Computed values

1. W3MoGeSi7 (Pm), -2% biaxial strain in the (010) plane: r2SCAN (remark: doubtful) strain-induced change in total energy 22.11 meV atom⁻¹
2. LaTaO4 (P2/c), -0.5% uniaxial strain parallel to [001]: PET-OMat-S (machine-learned potential) strain-induced change in total energy 0.213 meV atom⁻¹, σ (uniaxial, tension positive) -0.937 GPa